Simulation summary

[PBEsol] MnCoPd3Pt3 (P-4m2, no. 115), Cu dopant on a Pd site (next to 4 Co, 4 Pd and 4 Pt), 16.7% Cu-doped: electronic DOS in a window of about ±0.4 eV centered on the Fermi energy = 1.091 states/eV per atom, spin polarization ratio near the Fermi energy = -29.35 %, total magnetization of the cell = 14.6 Bohr magnetons, largest single-site spin moment (m_max) = 3.715 Bohr magnetons
[LDA (VWN)] V5B2Si (I4/mcm, no. 140): electronic DOS in a window of about ±0.4 eV centered on the Fermi energy = 0.492 states/eV per atom
[PBE] Fe3PtPd4Ni4 (Pm), Ag substituting for Pd (next to 4 Fe, 2 Ni, 4 Pd and 2 Pt), 25% Ag: electronic DOS in a window of about ±0.4 eV centered on the Fermi energy = 0.911 states/eV per atom, spin polarization ratio near the Fermi energy = -60.98 %, total magnetization of the cell = 13.35 Bohr magnetons, largest single-site spin moment (m_max) = 3.158 Bohr magnetons
[r2SCAN] ordered Hf0.8Ti0.2C (C2/m, no. 12): electronic DOS in a window of about ±0.4 eV centered on the Fermi energy = 0.131 states/eV per atom
[LDA] ordered Sn0.25Si0.25Ge0.5 (R3m, no. 160), C dopant on a Ge site (next to 1 Si and 3 Sn), 25% C-doped: electronic DOS in a window of about ±0.4 eV centered on the Fermi energy = 0.093 states/eV per atom
[rVV10] Al4B4N7As (Pm, no. 6), C dopant on a N site (site 2 of 7), 14.3% C-doped: electronic DOS in a window of about ±0.4 eV centered on the Fermi energy = 0.032 states/eV per atom
[rev-vdW-DF2] Hf2S2SeTe (P3m1, no. 156), Cl dopant on a Te site, on 1 of 4 sublattice sites: electronic DOS in a window of about ±0.4 eV centered on the Fermi energy = 0.281 states/eV per atom
[RPBE] ordered Si0.5Ge0.125Sn0.375 (R3m, no. 160), neutral Si antisite on the Ge site, 32 atoms/cell: electronic DOS in a window of about ±0.4 eV centered on the Fermi energy = 0.135 states/eV per atom
[PBE] alpha-W, Nb at a substitutional site, on 1 of 32 sublattice sites: electronic DOS in a window of about ±0.4 eV centered on the Fermi energy = 0.453 states/eV per atom
[rev-vdW-DF2] NbW2MoS8 (P3m1, no. 156), neutral missing S atom (site 5 of 8), 36 atoms/cell: electronic DOS in a window of about ±0.4 eV centered on the Fermi energy = 0.255 states/eV per atom
[PBE] CaN2 (I4/mmm, no. 139), C dopant on a N site, 6.25% C-doped: electronic DOS in a window of about ±0.4 eV centered on the Fermi energy = 0.455 states/eV per atom
[TPSS] Cr2VO4 (Fd-3m, no. 227): electronic DOS in a window of about ±0.4 eV centered on the Fermi energy = 0.446 states/eV per atom, spin polarization ratio near the Fermi energy = 44.80 %, largest single-site spin moment (m_max) = 3.004 Bohr magnetons
[PBE] WTiSe4 (P-6m2): electronic DOS in a window of about ±0.4 eV centered on the Fermi energy = 0.299 states/eV per atom
[PBEsol] RuCo2NiSi8 (P4/mmm, no. 123), Zn dopant on a Co site, on 1 of 4 sublattice sites: electronic DOS in a window of about ±0.4 eV centered on the Fermi energy = 0.287 states/eV per atom
[r2SCAN] delta-TiN, neutral O interstitial, 32 atoms/cell: electronic DOS in a window of about ±0.4 eV centered on the Fermi energy = 0.420 states/eV per atom
[LDA] W2MoCrN4 (P-3m1, no. 164) (remark: doubtful): electronic DOS in a window of about ±0.4 eV centered on the Fermi energy = 0.518 states/eV per atom